Task: estimate the r2SCAN with a full core hole result for an O atom (neighbours Ga at 1.85 Å (which has 4 O), Ga at 1.96 Å (4 O), Zn at 2.00 Å (4 O); 2.29 Å from the defect) at an O vacancy (charge +2; the missing O was bonded to 1 In, 1 Ga and 1 Zn; nearest metals In at 1.9 Å, Zn at 2.0 Å, Ga at 2.5 Å, Ga at 3.1 Å and Ga at 3.3 Å) in amorphous InGaZnO4 (cooled at 270 K/ps) (1 eV broadening, energy scale calibrated to ZnO's measured peak) (remark: not checked against measurements; a learned potential made the glass).
Answer: O K-edge absorption intensity at the top of peak 1 of 5 (as a cross section) 1.39 Mb, σ_peak (O K-edge, 2nd of 5 peaks) 0.81 Mb, O K-edge XAS peak height (absolute cross section, 3rd of 5 peaks) 0.47 Mb, O K-edge absorption cross section at the 4th of 5 peaks 0.40 Mb and O K-edge absorption cross section at the 5th of 5 peaks 0.45 Mb